Task: estimate the r²SCAN+rVV10 result for v_{O}⁰ (site 1 of 2) in VMo2O6 (P4_2/mnm) (36-atom cell, from the pure elements) (remark: doubtful: it includes the strain energy of another functional's geometry).
Answer: defect formation energy 5.3 eV

Q: What does r2SCAN meta-GGA give for a neutral Pd-on-Pt antisite in BaPt4Pd8 (C2/m) (26-atom cell, from the pure elements)?
A: The defect formation energy is 0.3 eV.

Task: estimate the DFT-LDA result for a neutral As vacancy (site 3 of 3) in Ga2NAs (Pm) (24-atom cell, from the pure elements) (remark: doubtful: it includes the strain energy of another functional's geometry).
Answer: defect formation energy 1.7 eV

Q: What does HSE06 hybrid DFT give for N_{i}⁰ in Mo5Nb7 (Cmmm) (24-atom cell, Mo-rich) (remark: doubtful: it includes the strain energy of another functional's geometry)?
A: The defect formation energy is -2.1 eV.

Q: What does PBEsol+D3 give for V_{Te}⁰ (next to 3 In) in a sheet of InSbSeTe2 (35-atom cell, from the pure elements) (remark: doubtful: it includes the strain energy of another functional's geometry)?
A: The defect formation energy is 1.2 eV.

Q: What does MACE-MPA-0 (machine-learned potential) give for V_{Mn}⁰ in a sheet of Mn2CdBr6 (36-atom cell, from the pure elements)?
A: The defect formation energy is 1.6 eV.

Q: What does TM give for V_{Pd}⁰ (next to 9 Au and 3 Pd) in Au4Pd3 (Immm) (35-atom cell, Au-rich) (remark: doubtful: it includes the strain energy of another functional's geometry)?
A: The defect formation energy is 1.2 eV.

Q: What does optB88-vdW give for V_{Ni}⁰ (11-fold site) in Ni6ScP4 (P-6m2) (33-atom cell, from the pure elements) (remark: doubtful: it includes the strain energy of another functional's geometry)?
A: The defect formation energy is 0.9 eV.

Task: estimate the DFT (PBEsol) result for O_{i}⁰ in Al5LiO8 (P4_332) (56-atom cell, from the pure elements) (remark: doubtful: the cell isn't fully relaxed).
Answer: defect formation energy 2.7 eV

Task: estimate the PET-OMAD-S (machine-learned potential) result for a neutral Al vacancy in SrTiPt2Al (I-4m2) (25-atom cell, from the pure elements).
Answer: defect formation energy 2.5 eV

Task: estimate the PET-MAD-S 1.6 (machine-learned potential) result for a neutral La vacancy in MgLaCu2Ga2 (C2/m) (24-atom cell, from the pure elements).
Answer: defect formation energy 3.6 eV

Q: What does r2SCAN meta-GGA give for V_{Ba}⁰ (5-fold site) in GaAg2Ba4 (R-3m) (28-atom cell, from the pure elements)?
A: The defect formation energy is 1.4 eV.

Task: estimate the DFT (PBEsol) result for V_{Si}⁰ in IrTaSi (Pnma) (24-atom cell, from the pure elements).
Answer: defect formation energy 3.6 eV

Q: What does HSE06 hybrid DFT give for v_{Nb}⁰ (3-fold site) in WVNb2C3 (R3m) (28-atom cell, from the pure elements) (remark: doubtful: it includes the strain energy of another functional's geometry)?
A: The defect formation energy is 3.7 eV.

Q: What does BLYP give for V_{Ni}⁰ in Sn2NiCa2 (C2/m) (30-atom cell, from the pure elements) (remark: doubtful: it includes the strain energy of another functional's geometry)?
A: The defect formation energy is 0.7 eV.

Task: estimate the SevenNet-0 (machine-learned potential) result for Mg_{Sn}⁰ (site 3 of 3) in Sn4Pt3La2Mg (P-4m2) (30-atom cell, from the pure elements).
Answer: defect formation energy 0.7 eV